Computed values

Calculations on the reaction benzotriazole → C6H4N3* + H* (by N-H scission) on bare Ru(0001) surface (surface cell area 1.01 nm²) with rev-vdW-DF2//r²SCAN+rVV10 (remark: not checked against measurements) yield an E(adsorbed products) − E(separated reactants), with the surface annealed of -3.25 eV.

Calculations on the gas-phase abstraction reaction of AlH(CH₃)₂ with NH₂ to give Al(CH₃)₂ and NH₃ with PW6B95-D3(BJ)//ωB97X-D3(BJ) (remark: the same calculation in ωB97M-V missed its lab check on activation energies; the saddle lies below the separated products) yield a ΔH‡ (298 K, doublet path, vs. separated reactants) of -102.8 kJ/mol.

Calculations on the etch step *Mg + *OH + HBr(g) → *Mg-Br + H2O(g) (HBr turning OH into H2O; once the site has reacted with 1 HBr) on adsorbate-free MgO(100) (cell area 1.41 nm²) with r²SCAN+rVV10 (remark: charges from the smooth valence density) yield a Bader charge on the reacting O in the TS of -1.45 e, a Bader charge on the reacting Br in the TS of -0.57 e and a Bader charge on the reacting H in the TS of 0.41 e.

Calculations on the full screw dislocation in SiC (F4̄3m) (Burgers vector 1/2⟨110⟩, line along ⟨110⟩, core structure: shuffle set, in the middle of a six-membered ring, dipole array with cores 15 Å apart) with r2SCAN (remark: not checked against measurements) yield a lower end of the bond-angle range in the core region of 93 °, an upper limit of the bond-angle range at the core of 129 °, a minimum relative change in atomic Voronoi volume at the dislocation core, relative to bulk of -2.3 % and a most positive relative deviation of a core atom's Voronoi cell volume from its bulk value of 2.9 %.

Calculations on an O atom (bonded to 3 In and 1 Zn; 3.60 Å from the defect) at an O vacancy holding one H (charge +1; as H on metal; the missing O was bonded to 2 In and 2 Zn; nearest metals Zn at 1.7 Å, Zn at 2.0 Å, In at 2.1 Å, In at 3.0 Å and In at 3.5 Å) in amorphous InGaZnO₄ quenched at 270 K/ps with r2SCAN (remark: not checked against measurements; a learned potential made the glass; without the cell's charged background, about 0.2 eV higher per unit of positive charge; with the core hole its sign may differ) yield an initial-state O 1s core-level binding energy shift relative to the O average in the defect-free film of 0.52 eV and an initial-state chemical shift of the O 1s XPS binding energy from the same atom's defect-free value of -0.13 eV.

Calculations on an Al atom (in C5H13AlO; bonded to O and 2 C, and to Ge of the surface) of reacted AlMe2(OiPr) (inserted into a surface Ge-Si bond) on Si₀.₅Ge₀.₅(100)-(2×1) with the dangling bond of every dimer atom saturated by one H (surface coverage 0.82 nm⁻²) with PBEsol ΔSCF on r²SCAN+rVV10 geometries (remark: not checked against measurements; one random arrangement of the alloy; other products may be lower) yield an Al 2p3/2 core-level binding energy shift ΔEB referenced to Al bonded to O and 2 C in the free Al(CH3)2(OiPr) molecule of -1.93 eV.

With RPBE//r²SCAN+rVV10, we obtain for the reaction O-H* + MoO2Cl2 → O-MoOCl2(OH)* on TiN(111), with a full layer of O in the places of the next N, and H on one O in three (0.93 nm² cell) (remark: r2SCAN+rVV10 missed its lab check on barriers; crowded by its periodic images; the adsorbed molecule is an ion) an activation energy from the adsorbed state of 0.13 eV.

With r²SCAN on r²SCAN+rVV10 geometries, we obtain for the reaction Si-N + H2 → Si-H + H-N of one molecule with one Si-N bond in amorphous SiOCN with 11% H (modelled as Si40O40N18C10H14) (at one 1.71 Å bond picked as typical, with the attacked Si bonded to 1 O and 3 N, and the leaving N to 3 Si at angles of 117° and 135° to the bond) (remark: the same calculation in r2SCAN+rVV10 missed its lab check on reaction energies; the glass is a bond-switching model; the attacked bond doesn't fully break) a ΔrE relative to the infinitely separated molecule and glass, negative if exoergic of 2.16 eV.

Calculations on N incorporated on the O sublattice in alpha-quartz SiO₂ (charge 0, spin 1/2, about C1 symmetry, nucleus: O with 2 Si at 1.61 Å, 2.69 Å from the atom with the most spin, the higher in isotropic coupling's size of 2 such) with r²SCAN on HSE06 geometries (remark: in a test radical the isotropic part was over 25% off the all-electron value) yield a ¹⁷O A_iso of -4.62 MHz and an axial component of the ¹⁷O hyperfine tensor, (A∥ − A_iso)/2 of -7.30 MHz.

Calculations on monoclinic Nb6C5 (C2/m) (r2SCAN structure, axes c < a < b) with r²SCAN+SOC + Boltzmann transport with a constant relaxation time (remark: the same calculation in r2SCAN missed its lab check on Hall coefficients for a constant mean free path) yield a direction-averaged ordinary low-field Hall coefficient RH at 295 K (negative for electrons) of -1.74 ×10⁻¹⁰ m³/C.

Calculations on aqueous-phase scission of the silicon–oxygen bond in SiF₃-OSi(OH)₃ (a molecular model for SiO₂) by the HF₂⁻ ion (associative attack at 1 molar etchant, with 3 more water molecules included explicitly) with ωB97M-V/SMD//B3LYP-D4 (remark: this method missed its lab check) yield a ΔE_elec of the reactant complex vs. separated reactants of -61.7 kJ/mol, an electronic energy of TS1 (Si–F bond formation and H transfer) relative to the separated reactants of -63.0 kJ/mol, a ΔEel (separated reactants → INT1 adduct) of -107.7 kJ/mol, an electronic energy of the second transition state relative to the separated reactants (Si-F forms and H transfer) of -90.0 kJ/mol, an electronic energy of the addition intermediate Int2 relative to the separated-reactant asymptote of -123.0 kJ/mol and an electronic energy of the third saddle point (H transfer) relative to the separated-reactant limit of -125.6 kJ/mol.

With r2SCAN, we obtain for a Ga atom (neighbours O at 1.90, 1.91, 1.99, 2.00 and 2.07 Å; nearest metal Ga at 3.05 Å; 4.89 Å from the defect) at an O vacancy (charge +1; the missing O was bonded to 3 Ga; nearest metals Ga at 1.2 Å, Ga at 1.8 Å, Ga at 3.3 Å, Ga at 3.6 Å and Ga at 3.6 Å) in amorphous In-Ga oxide (In:Ga = 1:5) (remark: not checked against measurements; a learned potential made the glass; this method's Ga and In couplings were 30 to 70% too small in two measured radicals; the isotropic part lacks core polarization; this form is never the stable one in HSE06) an isotropic hyperfine coupling a_iso of gallium-69 of 100 MHz, a principal hyperfine parameter Aii(⁶⁹Ga), smallest by absolute value of 98.0 MHz, a gallium-69 principal hyperfine parameter A of intermediate magnitude of 98.0 MHz and a ⁶⁹Ga hyperfine principal value (largest in magnitude) of 104 MHz.

With r2SCAN, we obtain for heavily doped Ge (Fd-3m) with B substituting for 0.781% of the host atoms (3.4×10²⁰ cm⁻³) (neutral dopants arranged periodically, fixed undoped r2SCAN cell, without spin-orbit interaction, Ec evaluated at L) (remark: not checked against measurements) a band velocity renormalization v/v_undoped at the Fermi surface (corrected for Brillouin-zone folding) of 0.99, a band-unfolding weight on the Fermi surface of 99 %, a fraction of the band's weight on boron at the Fermi surface of 0.7 % and a wavefunction weight of the undoped band on the replaced atom at kF of 0.8 %.

Calculations on perovskite SrHfO3 with 1 Ca for Hf and 1 O vacancy in 8 formula units (lowest arrangement found, stress-free, space group P1, pseudocubic axes a ≤ b ≤ c) with PBEsol (remark: the same calculation in r2SCAN+rVV10 missed its lab check; the cell is polar, so this may be a frozen ferroelectric's response) yield a polar soft-mode frequency ωSM along a of 41 cm^-1, a soft phonon frequency for polarization along b of 53 cm^-1, a polar soft-mode frequency ωSM along c of 194 cm^-1, a soft-mode dielectric strength normalised to the sum over all polar phonons (E ∥ a) of 0.27, a Δε_soft/ε_ion along b of 0.09 and a relative contribution of the soft mode to the lattice dielectric constant along c of 0.11.

With r2SCAN, we obtain for the Co-rich antiphase boundary on (1 1 1) with displacement vector 1/2[1 0 0] in fluorite CoSi2 (remark: not checked against measurements) a specific energy of the antiphase boundary, referenced to an elemental silicon reservoir of 0.436 J/m2.

Calculations on gaseous SiBr2I⁻ (singlet, anion of: dibromoiodosilyl radical) with ωB97X-D3(BJ) yield a silicon–bromine distance (centre to ligand) of 2.350 Å, a distance between Si and I of 2.579 Å, an angle between two Si–Br bonds of 97 ° and a Br–Si–I angle of 97 °.

Calculations on gaseous MoF5(NCO) (name: pentafluoro(isocyanato)molybdenum) with binary-encounter-Bethe (BEB) theory on Hartree-Fock orbitals with an ωB97M-V threshold (remark: not checked against measurements; Hartree-Fock's electronic state may differ from DFT's) yield a Maxwellian electron-impact ionization rate coefficient at Te = 2 eV of 4.2e-17 m³/s, a Maxwellian electron-impact ionization rate coefficient at Te = 3 eV of 5.3e-16 m³/s, a Maxwellian electron-impact ionization rate coefficient at Te = 5 eV of 5.4e-15 m³/s and a Maxwellian electron-impact ionization rate coefficient at Te = 10 eV of 4.3e-14 m³/s.

With r²SCAN + defect scattering theory, we obtain for off-center N on the Mo site in Mo₃Si (Pm3̄n) (remark: not checked against measurements) a residual resistivity per atomic percent in the dilute limit of 20.3 μΩ cm per at.%.

With HSE06, we obtain for SrAlSi (P-6m2) (r2SCAN structure) a mean Fermi velocity vF of 7.06 ×10⁵ m/s.

Calculations on the decomposition of surface-bound MoCl₅ to surface-bound MoCl₄ and chlorine adatom on Mo(321) with rev-vdW-DF2 (remark: this method missed its lab check; the saddle has no imaginary mode on a rigid slab; it probably has a faster way to split; the saddle is mainly another motion than the bond's breaking; further bonds break past the saddle) yield an activation barrier relative to the adsorbed reactant of 0.00 eV and an Ea,app (from the gas-phase reactant) of -7.03 eV.

Calculations on Y incorporated on the As sublattice in As₂Se₃ (C2/m) (Wyckoff letter i, multiplicity 4, bonded to 6 Se, mean bond length 2.68 Å) with r²SCAN+rVV10 yield an Y–Se nearest-neighbour bond length for charge 0 of 2.81 Å and an off-center displacement of Y (charge state 0) of 0.18 Å.

With HSE06 on r²SCAN+rVV10 geometries, we obtain for a 3-layer stack of WSi2N4 in AbBcBbA BcCaCcB AbBcBbA stacking (sites lettered from the bottom, anions in capitals) (remark: not checked against measurements) a mean electrostatic potential at the atomic positions in layer 2 referenced to that in layer 1 (bottom layer counted first) of 128.4 mV and a mean electrostatic potential at the atomic positions in layer 3 referenced to that in layer 2 (bottom layer counted first) of -128.4 mV.

Calculations on a Cl atom (bonded to Si; one of 2 alike) of intact adsorbed SiHCl3 on amorphous Al2O3 with 7.2 OH per nm² (coverage 0.90 per nm²) with r²SCAN on r²SCAN+rVV10 geometries (remark: one small patch, and a learned potential made the glass; the surface is metastable, as it has a lower form; at best metastable, as a reacted form is lower; a bond of the surface opens) yield a Bader charge on Cl in the ground state of -0.74 e, a Bader atomic charge q(Cl) in the core-hole final state, hole charge counted of 0.03 e and an extra electrons in the adsorbate's Bader volumes with the core hole relative to the ground state (overestimate of charge transfer) of 0.11.

Calculations on the removal of one surface atom as H2O(g) on 5.5 HCl per nm² adsorbed on hydroxylated wurtzite ZnO(0001) with 5.6 bridging OH per nm² (1.08 nm² supercell) with r²SCAN+rVV10 (remark: not checked against measurements; a rebuilt layer, which a real surface needn't reach; an upper bound; the polar slab has an unscreened field) yield a removal energy at the easiest site found, with any ligands taken from the surface of 1.14 eV.

Calculations on a freestanding (111) thin film (t = 1.11 nm) of Ir (Fm3̄m) (thickness: 5 atomic layers, top-side adsorbate: ordered O at 7.8 atoms/nm², temperature: 300 K, transport direction: [101̄]) with RPBE on rescaled r²SCAN geometries (remark: not checked against measurements) yield a Sharvin conductance per unit width with EF shifted by -0.2 eV of 20.5 G₀/nm, a Sharvin conductance per unit width with EF shifted by -0.1 eV of 20.8 G₀/nm, a Sharvin conductance per unit width with EF shifted by +0.1 eV of 19.5 G₀/nm and a Sharvin conductance per unit width with EF shifted by +0.2 eV of 17.8 G₀/nm.

Calculations on monoclinic P21/c ZrO₂ with 6.25% cation-site La doping and 1.56% of O sites vacant for charge compensation (in-plane lattice fixed to the polar phase's (001) plane at +1% biaxial strain, most stable orientation of this phase, one Zr₃₀La₂O₆₃ special quasirandom structure) with r²SCAN+rVV10 yield a mean net Bader charge of La of 2.14 e, a mean net Bader charge of Zr of 2.68 e and a mean net Bader charge of O of -1.34 e.

Calculations on the gas-phase DEA channel IrF(CO) + e⁻ → IrF⁻ + CO with ωB97M-V//ωB97X-D3(BJ) (remark: not checked against measurements) yield a thermodynamic threshold (T = 0 K) of 0.94 eV.

With HSE06, we obtain for Ca incorporated on the Zr sublattice in monoclinic ZrO₂ (most favourable atomic arrangement for each defect charge) (remark: a doubtful state; not checked against measurements) a ΔEf (q = 0) at a hydrostatic volume change ΔV/V0 = -1.5% of 100 meV, a ΔEf (q = 0) at a hydrostatic volume change ΔV/V0 = +1.5% of -95 meV, a strain-induced shift in formation energy under -2% in-plane biaxial strain on (001), charge state q = 0 of 264 meV, a strain-induced shift in formation energy under +2% in-plane biaxial strain on (001), charge state q = 0 of -281 meV, a ΔEf (q = 0) at -1% strain under uniaxial stress along [100] of 38 meV and a ΔEf (q = 0) at +1% strain under uniaxial stress along [100] of -46 meV.

With RPBE ΔSCF on r²SCAN+rVV10 geometries, we obtain for a Si atom (bonded to H, and to 2 Si and 2 Ti of the surface) of intact adsorbed Si2H6 on clean C54-TiSi₂(001) (surface coverage 0.64 nm⁻²) (remark: not checked against measurements; the thin slab distorts; the surface is metastable, as it has a lower form; partly dissociated, with a bond stretched by over 18%; at best metastable, as a reacted form is lower) a work-function-corrected Si 2p3/2 BE shift (adsorbate-free surface Φ added) relative to Si bonded to 3 H and Si in gas-phase Si₂H₆ of -3.07 eV.

With LC-ωPBE-D3(BJ)/SMD//B3LYP-D4, we obtain for the aqueous-phase hydrolysis of the In-N linkage by H₃O⁺ in the InCl₂(H₂O)-NH₂ cluster representing InN (with 3 extra water molecules treated explicitly, 1 mol L⁻¹ etchant, via hydrolysis) (remark: this method missed its lab check; the metal has fewer neighbors than in many solids, so may react far more easily than its film; the metal may hold too few waters; ωB97M-V's barriers on metals are below measured ones) an overall free-energy barrier ΔG‡ (25 °C, largest climb from the reactants or any earlier minimum) of 63.5 kJ/mol and a log10 of the Eyring rate constant per bond (s⁻¹) at 25 °C and 1 M etchant of 1.7.

Calculations on free-electron attachment to vapor-phase GeCl₂(NH₃) releasing one chlorine atom and leaving GeCl(NH₃)⁻ as a loosely bound adduct of its fragments with CCSD(T)//ωB97X-D3(BJ) (remark: not checked against measurements) yield a thermodynamic threshold (T = 0 K) of 3.32 eV.

Calculations on the reaction Ga(CH3)3(g) + H* → Ga(CH3)2* + CH4(g) (exchange with a surface group; the two bonds swap partners) at a surface Si atom on H-terminated Si(001)-(2×1) (cell area 2.36 nm²) with rev-vdW-DF2//r²SCAN+rVV10 (remark: not checked against measurements) yield an energy barrier relative to the adsorbed reactants of 1.00 eV, a ΔETS (vs. separated reactants) of 0.56 eV, a reverse activation barrier Ea,r with respect to the adsorbed products of 1.65 eV and an overall energy barrier including desorption (largest rise from any state to a subsequent one) of 1.00 eV.